rock salt cesium chloride (Fm-3m, #225) | HSE06@PBE | computed minimum direct energy gap: 6.369 eV; vs expt.: CsCl (Pm-3m): band gap 8.3 eV